Computed values

R3̄m Sb(011̄5) on Pm3̄m BaZrO₃(100) was studied in r2SCAN+rVV10 (remark: this method failed a lab check: work of separation), where its work of separation W_sep equals 0.406 J/m^2.